DFT results

Compound	Symmetry	Case	Theory	Calculated largest gap near E_F [eV]	Calculated gap between the highest occupied and lowest unoccupied levels [eV]
HfZrS3Se	-	sheet	GGA-PBE	0.780	0.780
K2TaSbO6	P4/mmm	-	optB88-vdW	0.426	0.426